DFT results

dissociative electron attachment to gas-phase BH<sub>3</sub>(OH<sub>2</sub>) yielding H⁻ and BH<sub>2</sub>(OH<sub>2</sub>) by PBE0-D3(BJ)//ωB97X-D3(BJ) (remark: not checked against measurements) → thermochemical threshold energy at 0 K 3.62 eV
gas-phase dissociative electron attachment e⁻ + Rh(EtCp)(CO)2 → Rh(CO)2⁻ + EtCp by r2SCAN-D4//ωB97X-D3(BJ) (remark: not checked against measurements) → thermochemical threshold energy at 0 K 1.48 eV